We ran r2SCAN+U on Sr16SnV7O32 (P-1) and found that its maximum atomic magnetic moment μ_max is 0.77 μB, its μ_0M_s is 0.00 T and its energetic preference for ferromagnetism over the lowest-lying alternative ordering is -7 meV per magnetic atom.
We ran r2SCAN+U on Li₂₄Mn₃GeCl₃₂ (I4/mmm) (remark: the magnetic order is undecided) and found that its maximum atomic magnetic moment μ_max is 4.48 μB, its μ_0M_s is 0.05 T and its energetic preference for ferromagnetism over the lowest-lying alternative ordering is -1 meV per magnetic atom.
When Mn₅Ga₃ (Cmmm) is calculated with DFT-r2SCAN, the maximum atomic magnetic moment μ_max is 3.56 μB, the μ_0M_s is 0.00 T, the unsigned degree of spin polarisation at EF is 0.00 % and the energetic preference for ferromagnetism over the lowest-lying alternative ordering is -60 meV per magnetic atom.
When ZnFeGaO₄ (Imma) is calculated with DFT-r2SCAN, the maximum atomic magnetic moment μ_max is 3.92 μB, the μ_0M_s is 0.00 T and the energetic preference for ferromagnetism over the lowest-lying alternative ordering is -19 meV per magnetic atom.
We ran DFT-r2SCAN on Mn3GaN (Pm-3m) and found that its maximum atomic magnetic moment μ_max is 3.15 μB, its μ_0M_s is 0.64 T, its unsigned degree of spin polarisation at EF is 14 % and its energetic preference for ferromagnetism over the lowest-lying alternative ordering is -109 meV per magnetic atom. When Mn3GaN (Pm-3m) is measured, the ordered moment is 2.34 μB (cubic, for Mn, 4.2 K).
We ran r2SCAN+U on Na₄MnO₄ (P-1) (remark: the magnetic order is undecided) and found that its maximum atomic magnetic moment μ_max is 2.38 μB, its μ_0M_s is 0.29 T and its energetic preference for ferromagnetism over the lowest-lying alternative ordering is 0.0 meV per magnetic atom.
When Sr₁₆Mn₇GeMo₈O₄₈ (P-1) is calculated with r2SCAN+U, the maximum atomic magnetic moment μ_max is 4.17 μB, the μ_0M_s is 0.06 T and the energetic preference for ferromagnetism over the lowest-lying alternative ordering is -12 meV per magnetic atom.
We ran r2SCAN+U on Ba₂₄ZnV₇O₄₀ (I-4m2) (remark: the magnetic order is undecided) and found that its maximum atomic magnetic moment μ_max is 0.71 μB, its μ_0M_s is 0.01 T and its energetic preference for ferromagnetism over the lowest-lying alternative ordering is 0.0 meV per magnetic atom.
When Er₃Fe₄Ge₄ (Immm) is calculated with DFT-r2SCAN (remark: 4f moments left out), the maximum atomic magnetic moment μ_max is 2.63 μB, the μ_0M_s is 0.00 T, the unsigned degree of spin polarisation at EF is 0.00 % and the energetic preference for ferromagnetism over the lowest-lying alternative ordering is -79 meV per magnetic atom.
When Sr₃AlGe₂ (Pnma) is calculated with DFT-r2SCAN (remark: the magnetic order is undecided), the maximum atomic magnetic moment μ_max is 0.03 μB, the μ_0M_s is 0.03 T and the unsigned degree of spin polarisation at EF is 2 %.
When Cu₃V₂O₈ (copper(II) orthovanadate) (P-1) is calculated with DFT-HSE06 (remark: the magnetic order is undecided), the maximum atomic magnetic moment μ_max is 0.75 μB and the μ_0M_s is 0.00 T.
We ran DFT-r2SCAN on Sc₃IrO₇ (C222₁) and found that its maximum atomic magnetic moment μ_max is 0.82 μB, its μ_0M_s is 0.00 T and its energetic preference for ferromagnetism over the lowest-lying alternative ordering is -26 meV per magnetic atom.
When CrPt8 (I4/mmm) is calculated with DFT-r2SCAN, the maximum atomic magnetic moment μ_max is 2.92 μB, the μ_0M_s is 0.20 T, the unsigned degree of spin polarisation at EF is 37 % and the energetic preference for ferromagnetism over the lowest-lying alternative ordering is 37 meV per magnetic atom.
We ran DFT-r2SCAN on Co₅Al₄Si (P4/mmm) (remark: the magnetic order is undecided) and found that its maximum atomic magnetic moment μ_max is 0.73 μB, its μ_0M_s is 0.18 T, its unsigned degree of spin polarisation at EF is 60 % and its energetic preference for ferromagnetism over the lowest-lying alternative ordering is 1 meV per magnetic atom.
We ran r2SCAN+rVV10 on In₁₅Ge₁₆ReTe₄₈ (C2) (remark: the magnetic order is undecided) and found that its maximum atomic magnetic moment μ_max is 1.30 μB, its μ_0M_s is 0.01 T and its energetic preference for ferromagnetism over the lowest-lying alternative ordering is 0.0 meV per magnetic atom.
When Ca₂VPt₇P₃ (I-4m2) is calculated with DFT-r2SCAN (remark: the magnetic order is undecided), the maximum atomic magnetic moment μ_max is 1.91 μB, the μ_0M_s is 0.00 T, the unsigned degree of spin polarisation at EF is 0.00 % and the energetic preference for ferromagnetism over the lowest-lying alternative ordering is -3 meV per magnetic atom.